Formula	Functional	Remark	Result
oxygen left on a one-atom-thick ruthenium overlayer on the (0001) face of rhenium by an exposure of 1000 L to O2 at 250 K	kinetic Monte Carlo on the mean of r²SCAN and BEEF-vdW	a saddle wasn't confirmed	surface coverage of O atoms 0.73 ML
oxygen on a monolayer of W on Mo(110)	r²SCAN (VASP, free layers: 2, k points: 18, layers: 4)	-	Ead of O at 1/4 ML coverage -4.24 eV; work function change at 1/4 ML -0.16 eV